amorphous oxide with a metal composition of In:Ga:Zn = 1:4:1, O atom (bonded to 2 In, 1 Ga and 1 Zn; 2.97 Å from the defect) at an O vacancy (charge 0; the missing O was bonded to 2 Ga and 1 Zn; nearest metals Zn at 1.3 Å, Ga at 1.5 Å, Ga at 2.9 Å, Ga at 3.2 Å and Ga at 3.3 Å)
functional: r2SCAN
remark: such values missed their lab check; a learned potential made the glass
¹⁷O quadrupolar coupling constant C_Q: -2.23 MHz
EFG tensor asymmetry: 0.78

non-crystalline In-Zn oxide of metal composition In:Zn = 1:2, O atom (bonded to 1 In and 3 Zn; 3.37 Å from the defect) at interstitial H (charge -1; as H on metal; nearest metals Zn at 1.6 Å, Zn at 1.8 Å, Zn at 2.5 Å, In at 2.9 Å and Zn at 3.3 Å)
functional: HSE06 on r²SCAN geometries
remark: such values missed their lab check; a learned potential made the glass; usually not the lowest form at this charge
¹⁷O quadrupolar coupling constant C_Q: -3.13 MHz

amorphous Ga-Zn oxide (Ga:Zn = 2:1), O atom (bonded to 1 Ga and 2 Zn; 3.82 Å from the defect) at an O vacancy (charge 0; the missing O was bonded to 3 Ga; nearest metals Ga at 1.6 Å, Ga at 1.7 Å, Zn at 3.4 Å, Zn at 3.4 Å and Ga at 3.5 Å)
functional: LAK on r²SCAN geometries
remark: such values missed their lab check; a learned potential made the glass; includes a lasting rearrangement of the glass
¹⁷O quadrupolar coupling constant C_Q: 5.01 MHz

non-crystalline In-Ga oxide of metal composition In:Ga = 2:1, O atom (bonded to 3 In at 2.02 to 2.12 Å), sample 7, generated by quenching, no defect introduced
functional: r²SCAN with semicore states
remark: such values missed their lab check; a learned potential made the glass
¹⁷O quadrupolar coupling constant C_Q: 4.93 MHz

amorphous In-Ga-Zn oxide (In:Ga:Zn = 2:1:2), O atom (bonded to 1 In, 1 Ga and 1 Zn; 2.73 Å from the defect) at an O vacancy (charge 0; the missing O was bonded to 1 In, 1 Ga and 1 Zn; nearest metals Ga at 1.7 Å, Zn at 1.8 Å, Zn at 2.6 Å, In at 2.9 Å and Ga at 3.7 Å)
functional: LAK on r²SCAN geometries
remark: such values missed their lab check; a learned potential made the glass
¹⁷O quadrupolar coupling constant C_Q: 5.10 MHz

amorphous In-Ga-Zn oxide (In:Ga:Zn = 1:3:6), O atom (bonded to 2 Ga and 1 Zn; 3.01 Å from the defect) at an O vacancy (charge +2; the missing O was bonded to 2 Ga and 1 Zn; nearest metals Ga at 2.0 Å, Zn at 2.5 Å, Zn at 3.1 Å, Ga at 3.2 Å and Zn at 3.4 Å)
functional: HSE06 on r²SCAN geometries
remark: such values missed their lab check; a learned potential made the glass; includes a lasting rearrangement of the glass
¹⁷O quadrupolar coupling constant C_Q: 4.42 MHz

non-crystalline In-Ga oxide of metal composition In:Ga = 1:1, O atom (of a hydroxyl; neighbours Ga at 1.94 Å (which has 4 O), In at 2.28 Å (6 O), In at 2.40 Å (4 O); H at 1.004 Å; 1.0 Å from the defect) at interstitial H (charge -1; as a hydroxyl; nearest metals Ga at 2.3 Å, Ga at 2.6 Å, In at 2.6 Å, Ga at 2.6 Å and In at 2.7 Å)
functional: r2SCAN
remark: such values missed their lab check; a learned potential made the glass; metals trap two of the electrons, and in HSE06 such forms are almost never as stable as charge +1; includes a lasting rearrangement of the glass; the sign means little, as η is near 1
¹⁷O quadrupolar coupling constant C_Q: -3.96 MHz
EFG tensor asymmetry: 0.89

amorphous In-Ga-Zn oxide (In:Ga:Zn = 2:1:3), O atom (bonded to 1 In and 3 Zn at 1.90 to 2.20 Å), defect-free, quenched sample 3
functional: r²SCAN with semicore states
remark: such values missed their lab check; a learned potential made the glass
¹⁷O quadrupolar coupling constant C_Q: -1.93 MHz

non-crystalline In-Zn oxide of metal composition In:Zn = 1:3, O atom (bonded to 1 In and 3 Zn; to 2 In and 2 Zn without the defect; 2.68 Å from the defect) at an O vacancy (charge +2; the missing O was bonded to 4 Zn; nearest metals Zn at 1.5 Å, Zn at 1.9 Å, Zn at 2.8 Å, Zn at 2.9 Å and Zn at 3.0 Å)
functional: LAK on r²SCAN geometries
remark: such values missed their lab check; a learned potential made the glass; includes a lasting rearrangement of the glass
¹⁷O quadrupolar coupling constant C_Q: -2.91 MHz

non-crystalline In-Ga oxide of metal composition In:Ga = 3:1, O atom (bonded to 3 In; 2.57 Å from the defect) at an O vacancy holding two H (charge +2; as one H on metal and a hydroxyl; the missing O was bonded to 2 In and 2 Ga; nearest metals Ga at 1.8 Å, In at 2.4 Å, Ga at 2.4 Å, In at 2.4 Å and Ga at 3.4 Å)
functional: LAK on r²SCAN geometries
remark: such values missed their lab check; a learned potential made the glass
¹⁷O quadrupolar coupling constant C_Q: 4.23 MHz

amorphous In-Ga-Zn oxide (In:Ga:Zn = 1:2:1), O atom (bonded to 2 In and 2 Zn; 3.72 Å from the defect) at interstitial H (charge +1; as a hydroxyl; nearest metals Ga at 2.4 Å, Ga at 2.5 Å, In at 2.6 Å, Ga at 2.7 Å and In at 3.0 Å)
functional: HSE06 on r²SCAN geometries
remark: such values missed their lab check; a learned potential made the glass; the sign means little, as η is near 1
¹⁷O quadrupolar coupling constant C_Q: 2.01 MHz

amorphous oxide with a metal composition of In:Ga:Zn = 3:1:1, O atom (bonded to 2 In and 1 Ga; 3.80 Å from the defect) at an O vacancy with one H 3.9 Å away (charge -1; as H on metal; the missing O was bonded to 2 In and 1 Zn; the metals nearest to the vacant site are Ga at 1.1 Å, Zn at 1.8 Å, Zn at 2.0 Å, In at 3.3 Å and Zn at 3.4 Å)
functional: LAK on r²SCAN geometries
remark: such values missed their lab check; a learned potential made the glass; it may ionize in a larger cell; metals trap two of the electrons, and in HSE06 such forms are almost never as stable as charge +1
¹⁷O quadrupolar coupling constant C_Q: 2.73 MHz

non-crystalline Ga-Zn oxide of metal composition Ga:Zn = 5:1, O atom (bonded to 3 Ga; 2.76 Å from the defect) at an O vacancy (charge 0; the missing O was bonded to 3 Ga; nearest metals Ga at 1.6 Å, Ga at 1.7 Å, Ga at 2.1 Å, Zn at 2.8 Å and Ga at 3.0 Å)
functional: HSE06 on r²SCAN geometries
remark: such values missed their lab check; a learned potential made the glass
¹⁷O quadrupolar coupling constant C_Q: 4.22 MHz

amorphous In-Ga oxide (In:Ga = 1:2), O atom (bonded to 1 In and 2 Ga at 1.81 to 2.28 Å) (the lower in coupling of 2 such), defect-free, quenched sample 8
functional: r²SCAN with semicore states
remark: such values missed their lab check; a learned potential made the glass
¹⁷O quadrupolar coupling constant C_Q: 4.71 MHz

amorphous In-Ga-Zn oxide (In:Ga:Zn = 1:1:2), O atom (bonded to 1 In and 3 Zn; 2.92 Å from the defect) at an O vacancy with one H 4.3 Å away (charge -1; as H on metal; the missing O was bonded to 2 In and 2 Zn; the metals nearest to the vacant site are In at 1.7 Å, Zn at 1.9 Å, Zn at 2.0 Å, Zn at 2.6 Å and Zn at 3.3 Å)
functional: HSE06 on r²SCAN geometries
remark: such values missed their lab check; a learned potential made the glass; it may ionize in a larger cell; metals trap two of the electrons, and in HSE06 such forms are almost never as stable as charge +1; includes a lasting rearrangement of the glass
¹⁷O quadrupolar coupling constant C_Q: 1.27 MHz

amorphous oxide with a metal composition of In:Ga:Zn = 4:1:1, O atom (bonded to 1 In, 1 Ga and 1 Zn; 3.75 Å from the defect) at an O vacancy (charge +2; the missing O was bonded to 2 In, 1 Ga and 1 Zn; nearest metals Zn at 2.2 Å, Ga at 2.3 Å, In at 2.5 Å, In at 2.5 Å and Ga at 3.2 Å)
functional: LAK on r²SCAN geometries
remark: such values missed their lab check; a learned potential made the glass; includes a lasting rearrangement of the glass
¹⁷O quadrupolar coupling constant C_Q: 4.77 MHz

glassy In₂O₃, O atom (bonded to 4 In at 2.17 to 2.31 Å), sample 6, generated by quenching, no defect introduced
functional: r²SCAN with semicore states
remark: such values missed their lab check; a learned potential made the glass
¹⁷O quadrupolar coupling constant C_Q: -1.80 MHz

amorphous Ga-Zn oxide (Ga:Zn = 1:2), O atom (bonded to 1 Ga and 2 Zn; 2.74 Å from the defect) at an O vacancy (charge +2; the missing O was bonded to 1 Ga and 2 Zn; nearest metals Zn at 2.4 Å, Ga at 2.4 Å, Zn at 3.0 Å, Zn at 3.2 Å and Zn at 3.5 Å)
functional: r2SCAN
remark: such values missed their lab check; a learned potential made the glass
¹⁷O quadrupolar coupling constant C_Q: 5.55 MHz
EFG tensor asymmetry: 0.19

non-crystalline In-Zn oxide of metal composition In:Zn = 1:5, O atom (bonded to 2 In and 2 Zn at 2.03 to 2.17 Å), sample 4, generated by quenching, no defect introduced
functional: LAK on r²SCAN geometries
remark: such values missed their lab check; a learned potential made the glass
¹⁷O quadrupolar coupling constant C_Q: 2.52 MHz

non-crystalline In-Zn oxide of metal composition In:Zn = 5:1, O atom (bonded to 3 In; to 4 In without the defect; 2.80 Å from the defect) at interstitial H (charge -1; as H on metal; nearest metals In at 1.7 Å, In at 2.5 Å, In at 3.1 Å, In at 3.3 Å and In at 3.4 Å)
functional: r2SCAN
remark: such values missed their lab check; a learned potential made the glass; usually not the lowest form at this charge; includes a lasting rearrangement of the glass
¹⁷O quadrupolar coupling constant C_Q: 1.93 MHz
EFG tensor asymmetry: 0.28

amorphous Ga-Zn oxide (Ga:Zn = 1:1), O atom (bonded to 2 Ga and 1 Zn; 3.38 Å from the defect) at interstitial H (charge -1; as H on metal; nearest metals Zn at 1.6 Å, Zn at 1.8 Å, Ga at 2.9 Å, Zn at 3.2 Å and Zn at 3.3 Å)
functional: HSE06 on r²SCAN geometries
remark: such values missed their lab check; a learned potential made the glass; usually not the lowest form at this charge
¹⁷O quadrupolar coupling constant C_Q: 5.85 MHz

non-crystalline Ga-Zn oxide of metal composition Ga:Zn = 1:5, O atom (bonded to 1 Ga and 3 Zn; 2.86 Å from the defect) at an O vacancy holding two H (charge +2; as one H on metal and a hydroxyl; the missing O was bonded to 1 Ga and 3 Zn; nearest metals Ga at 1.7 Å, Zn at 2.1 Å, Zn at 2.1 Å, Zn at 2.3 Å and Zn at 3.4 Å)
functional: r2SCAN
remark: such values missed their lab check; a learned potential made the glass
¹⁷O quadrupolar coupling constant C_Q: 3.07 MHz
EFG tensor asymmetry: 0.21

non-crystalline In-Ga oxide of metal composition In:Ga = 1:5, O atom (neighbours Ga at 1.86 Å (which has 4 O), Ga at 1.91 Å (5 O), In at 2.14 Å (6 O); 3.73 Å from the defect) at an O vacancy (charge +2; the missing O was bonded to 1 In and 2 Ga; nearest metals Ga at 2.5 Å, In at 2.7 Å, In at 3.4 Å, Ga at 3.6 Å and Ga at 3.7 Å)
functional: LAK on r²SCAN geometries
remark: such values missed their lab check; a learned potential made the glass; includes a lasting rearrangement of the glass
¹⁷O quadrupolar coupling constant C_Q: 4.27 MHz
EFG tensor asymmetry: 0.29

glassy Ga₂O₃, O atom (bonded to 3 Ga at 1.79 to 1.92 Å), sample 5, generated by quenching, no defect introduced
functional: LAK on r²SCAN geometries
remark: such values missed their lab check; a learned potential made the glass
¹⁷O quadrupolar coupling constant C_Q: 4.26 MHz